DFT results

Formula  Space group  Functional  Average distance from the N site to its 2 nearest neighbors [Å]
monoclinic CuAgN₂  C2/m  DFT-PBEsol  1.896